[r²SCAN+rVV10] wurtzite GaN co-doped with Zn (8.33% of cation sites) and Hf (8.33% of cation sites), cell and ions relaxed to zero stress, single Ga40Zn4Hf4N48 SQS cell: average Born effective charge of Ga perpendicular to the c axis = 2.67 e, average Born effective charge of Ga along the c axis = 2.80 e, average Born effective charge of Zn perpendicular to the c axis = 1.92 e, average Born effective charge of Zn along the c axis = 2.09 e, average Born effective charge of Hf perpendicular to the c axis = 3.49 e, average Born effective charge of Hf along the c axis = 4.16 e
[r²SCAN+rVV10] wurtzite-type GaN with lutetium substituted on 8.33% of the cation sites, (0001) film, εxx = εyy = -2%, single SQS cell (Ga44Lu4N48): average Born effective charge of Ga perpendicular to the c axis = 2.63 e, average Born effective charge of Ga along the c axis = 2.78 e, average Born effective charge of Lu perpendicular to the c axis = 2.85 e, average Born effective charge of Lu along the c axis = 3.02 e, average Born effective charge of N perpendicular to the c axis = -2.65 e, average Born effective charge of N along the c axis = -2.80 e